Sr2HfSnO6 (space group I4/m) was studied in LDA (remark: doubtful), where its hole mass (harmonic mean over directions) equals 2.563 m_e.
A substitutional Ga impurity at the Si site (Ga_Si) (site 2 of 5) in Si5C4Ge (space group Cm) (1 in 15) was studied in PBE, where its substitution energy equals 0.28 eV.
Within HSE06@PBE, Al2AsP (010) (space group Pmc2_1) (20.4 Å film) is found to have a calculated band gap of 2.09 eV.
Within PBEsol, a neutral Al-site vacancy (V_Al) (next to 1 Al and 3 S) in a sheet of Al2SeS (36-atom cell) (remark: doubtful) is found to have a work function of 5.63 eV.
A neutral As self-interstitial (As_i) in In2GaSbAs2 (space group P3m1) (36-atom cell, from the pure elements) was studied in r²SCAN, where its formation energy equals 2.57 eV.
Within r²SCAN, a substitutional Mn impurity at the Mg site (Mn_Mg) (site 3 of 3) in Mg5Se2Te3 (space group C2/m) (1 in 15) is found to have a net spin moment of the cell of 4.999 μB and a largest spin moment on one atom of 4.429 μB.
Within PBEsol, a substitutional Na impurity at the Mg site (Na_Mg) (next to 12 Mg) in Mg7V (space group Fm-3m) (14.3% Na) (remark: not the ground state) is found to have a density of states within about 0.4 eV of the Fermi level of 0.617 states/eV per atom, a spin polarisation near the Fermi level of -3.78 %, a net spin moment of the cell of 2.653 μB and a largest spin moment on one atom of 2.339 μB.
Within LDA, a sheet of HfSnSe2Te2 (space group Pm) (1 layer) (remark: doubtful) is found to have a density of states within about 0.2 eV of the Fermi level of 0.229 states/eV per atom.
Within PBE+D3(BJ), a freestanding sheet of α-Bi2Se3 (1 layer) is found to have a formation energy of -0.32 eV/atom.
Within PBEsol, a neutral W-site vacancy (V_W) in TiWSi4 (space group F222) (36-atom cell) is found to have a density of states within about 0.4 eV of the Fermi level of 0.345 states/eV per atom.
SnI2 (space group P-3m1) was studied in PBE+D3(BJ), where its static dielectric constant equals 22.1.
A sheet of 1T-HfS2 (space group P-3m1) (5 layers) was studied in PBEsol, where its ionization potential equals 6.37 eV.
Al2CS (11-20) (space group R-3m) (6.4 Å film) was studied in PBE, where its calculated band gap equals 0.45 eV.
Within r2SCAN+rVV10, a freestanding sheet of 4H-SnS2 (3 layers) is found to have an electron affinity of 5.34 eV. As measured, SnS2 (P-3m1) has an electron affinity of 4.24 eV.
Within LDA, Bi4AsTe4I (space group C2/m) (remark: doubtful: the gap is so narrow that the bands may be crossed or inverted) is found to have a calculated band gap of 0.05 eV.
Within PBEsol, In2Ga2AsN3 (space group Fmm2) is found to have a mean distance from As to its 4 nearest neighbours of 2.433 Å.
Within vdW-DF, a (110)-oriented surface of lime (CaO) (13.3 Å film) is found to have an ionization potential of 3.27 eV.
Within r²SCAN, Ca3Au (space group Pnma) is found to have a density of states within about 0.4 eV of the Fermi level of 0.790 states/eV per atom.
Within PBEsol, IrPtGeSi (100) (space group Pmn2_1) (5.4 Å film) is found to have a surface energy of 1.88 J/m2.
Within PBE+D3(BJ), a sheet of W2SeTe3 (space group Pm) (2 layers) (remark: doubtful) is found to have a work function of 4.67 eV.
A freestanding sheet of ZrTiSe4 (space group P2/m) (2 layers) was studied in PBE+D3(BJ), where its mean distance to the nearest neighbour equals 2.586 Å, its height between the outermost atoms equals 9.211 Å and its mean spacing of the layers equals 5.990 Å.
Within MACE-MPA-0 (machine-learned potential), a neutral Mg-on-Li antisite (Mg_Li) (site 1 of 6) in Li11Mg (space group P-6m2) (48-atom cell, Li-rich) is found to have a formation energy of -0.10 eV.
The neutral Li interstitial (Li_i) in cuprite (Cu2O) (24-atom cell) was studied in r²SCAN, where its largest shift of a host atom equals 0.889 Å.
InAl2AsSb2 (space group Cm) was studied in PBE, where its lowest optical phonon at the zone centre (negative if imaginary) equals 49.54 cm⁻¹.